Calculations on MoV3O6 in R3 with r2SCAN+U with the gap of HSE06, with independent particles yield a k_film(365 nm) of 0.60 and an index of refraction of the film at 365 nm of 2.52.

With r2SCAN+rVV10, with independent particles, we obtain for strontium diazenide in I4/mmm a k_film(365 nm) of 0.62 and an index of refraction of the film at 365 nm of 0.76.

With r2SCAN, with independent particles, we obtain for Tl4Pd4Ba3 in Immm a k_film(365 nm) of 2.59 and an index of refraction of the film at 365 nm of 1.73.

Calculations on Ni16Mn6Si7 in Fm-3m with r2SCAN, with independent particles yield a k_film(365 nm) of 2.61 and an index of refraction of the film at 365 nm of 2.02.

Calculations on Ag2Pd in C2/m with r2SCAN, with independent particles yield a k_film(365 nm) of 2.35 and an index of refraction of the film at 365 nm of 1.57.

With r2SCAN, with independent particles, we obtain for TiCu3S4 in P-43m a k_film(365 nm) of 1.06 and an index of refraction of the film at 365 nm of 2.83.

Calculations on Fe5Al4Si in P4/mmm with r2SCAN, with independent particles yield a k_film(365 nm) of 2.32 and an index of refraction of the film at 365 nm of 2.54.

Calculations on La2Zn2O5 in Pnma with r2SCAN with the gap of HSE06, with independent particles yield a k_film(365 nm) of 0.00 and an index of refraction of the film at 365 nm of 2.14.

With r2SCAN+U with the gap of HSE06, with independent particles, we obtain for CrFeMgO4 in Imma a k_film(365 nm) of 0.10 and an index of refraction of the film at 365 nm of 2.30.

With r2SCAN with the gap of HSE06, with independent particles, we obtain for Ta3PrO9 in P21/m a k_film(365 nm) of 0.00 and an index of refraction of the film at 365 nm of 2.28.

Calculations on AlZnSbTe in R3m with r2SCAN with the gap of HSE06, with independent particles yield a k_film(365 nm) of 1.39 and an index of refraction of the film at 365 nm of 4.16.

With r2SCAN, with independent particles, we obtain for CdY4S2 in Cmcm a k_film(365 nm) of 1.55 and an index of refraction of the film at 365 nm of 1.88.

Calculations on Fe2Bi5O12 in C2/m with r2SCAN+U, with independent particles yield a k_film(365 nm) of 0.57 and an index of refraction of the film at 365 nm of 2.53.

With r2SCAN, with independent particles, we obtain for Ga3Pd2La in P6/mmm a k_film(365 nm) of 2.02 and an index of refraction of the film at 365 nm of 2.20.

With r2SCAN+rVV10, with independent particles, we obtain for Sn4In4Ni in Cmmm a k_film(365 nm) of 3.87 and an index of refraction of the film at 365 nm of 1.16.

With r2SCAN with the gap of HSE06, with independent particles, we obtain for InScTe3 in Cmc21 a k_film(365 nm) of 1.56 and an index of refraction of the film at 365 nm of 2.85.

With r2SCAN, with independent particles, we obtain for PrLa6Te8 in Fm-3m a k_film(365 nm) of 0.70 and an index of refraction of the film at 365 nm of 2.75.

With r2SCAN+rVV10 with the gap of HSE06, with independent particles, we obtain for GaZnCuSe3 in C2221 a k_film(365 nm) of 0.90 and an index of refraction of the film at 365 nm of 2.88.

With r2SCAN, with independent particles, we obtain for Bi14Cd8Ba11 in C2/m a k_film(365 nm) of 2.69 and an index of refraction of the film at 365 nm of 2.47.

Calculations on 4Hc-tantalum diselenide with r2SCAN, with independent particles yield a k_film(365 nm) of 1.23 and an index of refraction of the film at 365 nm of 3.31.

With r2SCAN+rVV10 with the gap of HSE06, with independent particles, we obtain for antifluorite magnesium silicide a k_film(365 nm) of 5.03 and an index of refraction of the film at 365 nm of 4.16.

With r2SCAN, with independent particles, we obtain for Sc4O5 in I4/m a k_film(365 nm) of 0.22 and an index of refraction of the film at 365 nm of 1.39.

With r2SCAN, with independent particles, we obtain for Ho3As2S in Immm a k_film(365 nm) of 1.42 and an index of refraction of the film at 365 nm of 2.91.

With r2SCAN+rVV10 with the gap of HSE06, with independent particles, we obtain for Ba2Mn2Sb2O in P63/mmc a k_film(365 nm) of 1.78 and an index of refraction of the film at 365 nm of 2.72.

Calculations on Nb3Fe8Al in P3m1 with r2SCAN, with independent particles yield a k_film(365 nm) of 3.28 and an index of refraction of the film at 365 nm of 2.85.

Calculations on CrSmS3 in Pnma with r2SCAN with the gap of HSE06, with independent particles yield a k_film(365 nm) of 1.21 and an index of refraction of the film at 365 nm of 3.41.

Calculations on YHfN2 in R-3m with r2SCAN, with independent particles yield a k_film(365 nm) of 0.54 and an index of refraction of the film at 365 nm of 2.18.

Calculations on LaK3Te2O9 in P63/mmc with r2SCAN with the gap of HSE06, with independent particles yield a k_film(365 nm) of 0.00 and an index of refraction of the film at 365 nm of 1.82.

With r2SCAN, with independent particles, we obtain for hcp magnesium a k_film(365 nm) of 3.19 and an index of refraction of the film at 365 nm of 0.23.

Calculations on distorted perovskite calcium hafnium sulfide with r2SCAN with the gap of HSE06, with independent particles yield a k_film(365 nm) of 0.86 and an index of refraction of the film at 365 nm of 3.43.

With r2SCAN, with independent particles, we obtain for Sc4Mg3Fe in Im-3m a k_film(365 nm) of 2.25 and an index of refraction of the film at 365 nm of 1.48.

Calculations on Ga9Co3Y2 in Cmcm with r2SCAN, with independent particles yield a k_film(365 nm) of 3.15 and an index of refraction of the film at 365 nm of 3.02.